Simulation summary

r²SCAN predicts that In (space group I4/mmm) has a resistivity from phonons at 300 K (in the basal plane) of 10.39 μΩ cm, a resistivity from phonons at 300 K (along c) of 11.35 μΩ cm, an electron-phonon coupling constant λ of 1.214 and an electrons' mean free path at 300 K of 7.161 nm. In the lab, it shows a resistivity of 8.3 μΩ cm (body-centred tetragonal, in the basal plane, 273 K), a resistivity of 8 μΩ cm (tetragonal, single crystal, along c, 298 K) and an electron–phonon coupling constant of 0.8.
HSE gives LaYRu2Ge2Si4 (space group Amm2) a volume of 17.9 Å³ per atom.
r²SCAN predicts that orthorhombic Mg3 Mo1 P4 (space group Pmn2_1) (-1% uniaxial strain along [100]) has an energy relative to the unstrained cell of 0.334 meV/atom and a uniaxial stress, positive in tension of -0.445 GPa.
GGA-PBEsol predicts that Sc2Se2O6ClF (space group Pm) has a transverse speed of sound in a polycrystal of 2.472 km/s and an elastic Debye temperature of 322.3 K.
GGA-PBEsol predicts that monoclinic Ac1 Lu1 Na2 Se4 (space group P2/m) has a volume of 26.9 Å³ per atom.
PET-OMAD-S+D3(BJ) (machine-learned potential) gives monoclinic Cd6 S3 Se1 Te2 (space group C2) (+2.4% shear strain between [100] and [010]) (remark: without LO-TO splitting) a highest zone-center phonon frequency of 284 cm⁻¹.
GGA-PBEsol predicts that monoclinic C1 N1 Ti2 V2 (space group Pm) (remark: doubtful: it relaxed to a cell whose proportions differ from the given one's by over 8%) has a lowest optical phonon at the zone centre (negative if imaginary) of 108.0 cm⁻¹, an electron-phonon coupling constant λ of 0.424 and an electrons' mean free path at 300 K of 3.363 nm.
rigid-ion Morse (force field) predicts that Cu2O (space group Fm-3m) has a lowest optical phonon at the zone centre (negative if imaginary) of 225.7 cm⁻¹.